{"compound": "low-density a-InGaZnO4 (ρ = 4.75 g/cm³)", "system": "O atom (bonded to 1 In and 2 Ga at 1.86 to 2.05 Å), melt-quench model no. 1, without defects", "method": "r²SCAN with semicore states", "remark": "such values missed their lab check; a learned potential made the glass", "¹⁷O quadrupolar coupling constant C_Q [MHz]": 5.94}